Calculated properties

1. NbAu2 (Cmcm), Pt replacing Au, 1 in 24: GGA-PBEsol (remark: doubtful) substitution energy -1.03 eV
2. BaZrO3 (R-3c), (11-20) face, 8.9 Å film: rigid-ion Morse (force field) (remark: doubtful) surface energy γ 2.13 J m⁻²